First-principles data

1. CsCl-type YTl [No. 221], (1 1 0) slab: GGA-PBE work function 3.64 eV
2. ZrGeTe [No. 139], (0 0 1) slab: r²SCAN work function 4.78 eV
3. LaCu2 [P6/mmm], (10-11) surface: GGA-PBE work function 3.15 eV
4. AcThN₂ [No. 166], (101̄7) slab: GGA-PBE work function 2.24 eV